## monoclinic HfO2(001) after amination, with 3.8 bridging NH2 and 3.8 bridging OH per nm², etch step *Hf + *NH2 + HF(g) → *Hf-F + NH3(g) (HF turning NH2 into NH3), 1.06 nm^2 surface supercell
r²SCAN+rVV10 results
remark: the surface is metastable, as it has a lower form
product-state length of the new Hf-F bond: 1.97 Å